Simulation summary

crystal & space group & system & theory & remark & defect formation energy [eV] \\
\hline
trigonal Mo4W2Ta3 & P-3m1 & neutral Va_W defect, vs. pure elements, 36 atoms/cell & optB88-vdW & doubtful: it includes the strain energy of another functional's geometry & 4.48 \\